With transition-state theory on r2SCAN+rVV10 (no better than guessing on published processes), we obtain for the initial uptake of tricarbonyl(cycloheptatriene)molybdenum after the inhibitor bis(dimethylamino)dimethylsilane (100 Pa; a full layer wherever it stays) on bare Mo(110) versus amorphous Si3N4 with 4.3 NH2 and 4.3 NH per nm² (precursor at 10 Pa) (remark: this method missed its lab check on sticking probabilities; first steps on ideal surfaces, not a film's selectivity; one patch of a glass that a learned potential made; the slab has a lower form; this approach missed its lab check on selectivity; uptake on Mo(110) is rough) a log10 of the uptake selectivity for Mo(110) over Si3N4 (ratio of rates) at 150 °C of 2.5, a log10 of the uptake selectivity for Mo(110) over Si3N4 (ratio of rates) at 250 °C of 1.7 and a log10 of the uptake selectivity for Mo(110) over Si3N4 (ratio of rates) at 350 °C of 1.1.